Calculated properties

YLuSb (space group P4/nmm) | r2SCAN | DOS within ~0.2 eV of E_F: 0.705 states/eV per atom | Hill shear modulus: 41.44 GPa | E_Hill: 103.4 GPa | elastic stiffness coefficient c11: 107.8 GPa | elastic stiffness coefficient c12: 56.01 GPa | elastic stiffness coefficient c13: 34.02 GPa
Al1 Hf7 N2 (space group Fm-3m, no. 225) | PET-MAD-S 1.6 (machine-learned potential) | polycrystalline longitudinal sound velocity: 4.456 km/s | polycrystalline transverse sound velocity: 2.548 km/s | θ_D from the mean sound velocity: 324.4 K
KInAs (space group C2/m) | MACE-MPA-0 (machine-learned potential) | Hill shear modulus: 8.11 GPa | E_Hill: 21.91 GPa | ν_H: 0.351 | polycrystalline longitudinal sound velocity: 2.990 km/s | polycrystalline transverse sound velocity: 1.435 km/s | θ_D from the mean sound velocity: 151.1 K
V2AlC MAX phase | PBEsol | DOS within ~0.2 eV of E_F: 0.557 states/eV per atom
Al1 As5 Ga4 (space group I-4, no. 82) | LDA (remark: without LO-TO splitting) | highest optical phonon frequency at Γ: 353 1/cm
C4 O1 Sn5 (space group Immm, no. 71), under biaxial strain of -1.5% in the (001) plane | HSE06 | DOS within ~0.2 eV of E_F: 0.115 states/eV per atom | E_strained − E_unstrained: 6.517 meV/atom | direction-averaged in-plane stress σ_ip (positive for tension): -5.238 GPa
S2 Sb4 Se3 Te1 (space group Pm, no. 6) | Hartree-Fock | optical transition energy (median): 6.680 eV
S2 Se3 Te1 W3 (space group Cm, no. 8), +4.5% shear, axes [100] and [010] | HSE06+D3 | mean distance to the closest neighbouring atom: 2.455 Å | d_min(Se–first shell): 2.495 Å | maximum distance from Se to its first-shell neighbors: 2.546 Å
rock salt TlCl (space group Fm-3m, no. 225), (110) biaxial strain, ε_∥ = +2%, ε_⊥ = 0 | PBEsol | mean distance to the closest neighbouring atom: 3.197 Å | d_min(Tl–first shell): 3.197 Å | maximum distance from Tl to its first-shell neighbors: 3.228 Å
Sr3In2O4Te2 (space group R-3m) | rVV10 | ρ_calc: 5.864 g/cm^3 | mean distance to the closest neighbouring atom: 2.683 Å | cell length a: 3.656 Å | c lattice constant: 59.57 Å | average distance from the In site to its 6 nearest neighbors: 3.048 Å
rocksaline MgWN2 | PBEsol | directionally averaged hole effective mass (harmonic mean): 0.365 m0
Li2 Na1 Rh3 S6 (space group R-3, no. 148), +1.6% [0001] uniaxial strain, lateral dimensions fixed | GLLB-SC (remark: doubtful) | conduction-band effective mass: 0.44 m0
Au7 Ru1 (space group I4/mmm, no. 139) | SevenNet-0 (machine-learned potential) (remark: doubtful) | formation energy: 0.22 eV atom⁻¹
WSn2S4Se2 (space group P1), Cm order | r²SCAN+rVV10 | DOS within ~0.4 eV of E_F: 0.300 states/eV per atom | total energy with respect to the C2/m-ordered phase: -23.58 meV/atom
NpAu2Ge2 (space group I4/mmm) | PBEsol (remark: not the ground state) | average volume per atom: 19.2 Å³/atom
L12 VCo3, under biaxial strain of +1.6% in the (001) plane | LDA | calculated bandgap: 0.00 eV